Computed values

According to r²SCAN, monoclinic RuCu2O5 (#12) has a lattice parameter a of 9.478 angstrom, a length of lattice vector b of 6.419 angstrom and a c-axis lattice parameter of 8.398 angstrom. At the r²SCAN level, orthorhombic Sc3Se (#63) shows a lattice parameter a of 3.613 angstrom, a length of lattice vector b of 11.02 angstrom, a c-axis lattice parameter of 8.555 angstrom, a density of 4.168 g/cm3, an average distance from each atom to its closest neighbor of 2.771 angstrom and an average distance d_avg from Se to the 8 nearest atoms of 2.797 angstrom. At the r²SCAN level, Fe substituting for Mn (site 1 of 2) in MgMn5O8 (I-4m2) (1 in 10) (remark: not the ground state) shows a lattice parameter a of 5.740 angstrom, a c-axis lattice parameter of 9.384 angstrom, a mean dopant–neighbour distance over the 4 closest atoms of 1.987 angstrom and a lattice volume change on a per-atom basis of -0.645 %. At the r²SCAN level, Ag substituting for Al in AlSb (F-43m) (1 in 27) shows a lattice parameter a of 6.181 angstrom, a mean dopant–neighbour distance over the 4 closest atoms of 2.719 angstrom and a lattice volume change on a per-atom basis of 0.158 %. At the r²SCAN level, Sb-site Bi (site 1 of 3) in monoclinic Al2AsSb (#8) (1 out of 8) shows a lattice parameter a of 7.828 angstrom, a length of lattice vector b of 25.22 angstrom, a c-axis lattice parameter of 3.896 angstrom, a mean dopant–neighbour distance over the 6 closest atoms of 2.874 angstrom and a lattice volume change on a per-atom basis of 0.755 %. According to r²SCAN, Sc-site vanadium in hexagonal Sc2AsSe (#194) (1 out of 16) has a lattice parameter a of 3.836 angstrom, a c-axis lattice parameter of 12.86 angstrom, a mean dopant–neighbour distance over the 6 closest atoms of 2.699 angstrom and a lattice volume change on a per-atom basis of -0.660 %. At the r²SCAN level, Sn-site Cu in ilmenite-type CdSnO3 (1 out of 8) shows a lattice parameter a of 5.437 angstrom, a c-axis lattice parameter of 14.99 angstrom, a mean dopant–neighbour distance over the 6 closest atoms of 1.973 angstrom and a lattice volume change on a per-atom basis of -1.605 %. According to r²SCAN, N-site S (site 2 of 3) in triclinic Ca2MoN3 (#2) (1 out of 18) has a lattice parameter a of 5.889 angstrom, a length of lattice vector b of 6.015 angstrom, a c-axis lattice parameter of 6.560 angstrom, a mean dopant–neighbour distance over the 2 closest atoms of 2.370 angstrom and a lattice volume change on a per-atom basis of 3.305 %.